gas-phase WO2(C2H5)Cl + Zn(C2H5)2 ligand-exchange product complex before dissociation into WO2(C2H5)2 and Zn(C2H5)Cl, S = 0 | ωB97X-D3(BJ) | Zn–Cl distance (bond formed in the reaction) 2.34 angstrom | MBO of the Zn–Cl bond that forms in the reaction 0.56